crystal, symmetry, functional, remark, ΔEf [eV/atom]
Ge3 Pb1, C2/m, PET-OMAD-S (machine-learned potential), -, 0.2
Cd1 N1 Zr3, Pmmm, hybrid DFT (HSE06), -, -0.9
Be1 S5 Zn4, R3m, DFT (PBEsol), -, -0.9
Ba1 O4, P2/m, SCAN+rVV10, -, -1.1
Ge4 Hf3 La4 Zr1, C2/m, hybrid DFT (HSE06), -, -0.7
La1 Pd2 Ti1 Zn1, I-4m2, r2SCAN+rVV10, -, -0.6
Mg3 Sn1 Te4, P4/mmm, DFT (r2SCAN), -, -0.8
C1 N1 Ta1 Zr1, P6_3mc, DFT (PBEsol), -, -1.2
Ag2 Ir1 Sc3, P-3m1, DFT-LDA, -, -0.6
Ge1 Nb2, P4/nmm, DFT (r2SCAN), -, -0.4
Pt3 Se8, R-3, r2SCAN-L, -, -0.2
Ag2 Cd1 Se1 Sn1 Te3, Cm, DFT (r2SCAN), -, -0.3
Cl6 Cs2 Na1 Rh1, Fm-3m, TM, -, -1.6
Ag2 Mg1 S3 Se1 Sn1, Cm, DFT-LDA, -, -0.5
ScTiMn4, F-43m, PET-OMat-S (machine-learned potential), -, -0.2
Ga1 Y1 Zn2, Amm2, DFT (PBEsol), -, -0.5
Bi1 Lu1 O4, C2/c, MS2, doubtful: it includes the strain energy of another functional's geometry, -2.1
Sn1 Ta1 V1, Imma, DFT (PBEsol), -, 0.1
Al1 In1 Li2 S3 Se1, P1, DFT (r2SCAN), -, -1.3
As1 Bi1 Mg2 O6, Cmcm, PBEsol+D3(BJ), doubtful: it includes the strain energy of another functional's geometry, -1.9
Mg1 S4 Zn3, Pmm2, TM, doubtful: it includes the strain energy of another functional's geometry, -0.9
Ca1 Sn1 Te2, R-3m, DFT (PBEsol), -, -0.9
Nb2 Ta3 W1, Cmmm, revTPSS, doubtful: it includes the strain energy of another functional's geometry, 0.0
HfNb2WO10, P4mm, DFT (PBEsol), -, -2.6
La4 S2 Se3 Te1, Pm, HSE06+D3(BJ), -, -2.1
As1 Rh1 Sr1, P6_3/mmc, PET-OMat-S (machine-learned potential), -, -0.8
Cr3 Rh1, Pm-3m, DFT (r2SCAN), "doubtful: a missing or small moment may come from starting with too little spin, or none", 0.4
In2 Ni3 Pd3 Sn4, Imm2, DFT (PBEsol), -, -0.4
Al1 Ga1 N6 Y4, C2/m, DFT (r2SCAN), -, -1.4
Hf3 S1 Se7 Ti1, P3m1, DFT-LDA, -, -1.3
Ag1 Al2 Li1 Se2 Te2, C2, hybrid DFT (HSE06), -, -0.8
Hf1 N3 Ti1 Zr1, Imm2, DFT (PBEsol), -, -1.9